Computed values

Task: estimate the rev-vdW-DF2 result for the reaction Ru(dmpd)* + O* → Ru* + CH3C(CH2)CHC(CH2)(CH3)O* on Ru(10-15) (dmpd: 2,4-dimethylpentadienyl) (remark: this method puts whole depositions too far uphill).
Answer: surface reaction energy ΔE, each adsorbate in its own cell 1.58 eV

Q: What does optB88-vdW//rev-vdW-DF2 give for the reaction WF6* + BH2* → WF5* + BH2F* on W(110) (remark: this method puts whole depositions too far uphill; an adsorbed state has a lower form, perhaps behind a barrier)?
A: The surface reaction energy ΔE, each adsorbate in its own cell is -1.64 eV.

Task: estimate the r2SCAN+rVV10//rev-vdW-DF2 result for the reaction Rh(EtCp)* → Rh(cyclo[C(CHCH3)CHCHCHCH])* + H* on Rh(211) (remark: this method puts whole depositions too far uphill; the slab's lower magnetic state isn't used).
Answer: surface reaction energy ΔE, each adsorbate in its own cell -0.44 eV

Q: What does r2SCAN+rVV10 give for the reaction Zr(NMe2)4 → C8H23N4Zr* + H* (by C-H scission, with the H going to the surface's N; Zr(NMe2)4 = tetrakis(dimethylamido)zirconium) on bare TiN(100) slab (1.16 nm² cell) (remark: not checked against measurements)?
A: The ΔE, separated reactants → adsorbed products is -2.06 eV.